First-principles data

crystal, symmetry, system, theory, result
Pd₄Ca₂As₃Sb, P4̄m2, fixed Ba₂Pd₄As₃Sb cell, WC, electronic DOS in a window of about ±0.2 eV centered on the Fermi energy 0.514 states/eV per atom
Al₅SeS₄, Immm, -, r2SCAN+SOC, electronic DOS in a window of about ±0.2 eV centered on the Fermi energy 0.396 states/eV per atom
neptunium rhodium germanide (NpRh₂Ge₂), I4/mmm, -, LDA, electronic DOS in a window of about ±0.2 eV centered on the Fermi energy 2.136 states/eV per atom; DOS spin polarization near E_F 77.23 %; max. atomic spin moment m_s 3.532 μB
UNi₂In intermetallic, Fm3̄m, -, MS0, electronic DOS in a window of about ±0.2 eV centered on the Fermi energy 1.370 states/eV per atom; average electron speed at the Fermi level 2.062 10⁵ m/s